Calculations on a pair made of a substitutional In atom and a substitutional Sn atom in diamond cubic silicon (charge 0, spin 1/2, about C3v symmetry, nucleus: Si with 4 Si at 2.34 to 2.36 Å, 6.14 Å from the atom with the most spin, mean of 3 alike) with DD-PBE0 on HSE06 geometries yield a local spin population from Voronoi analysis of 0.026 electrons.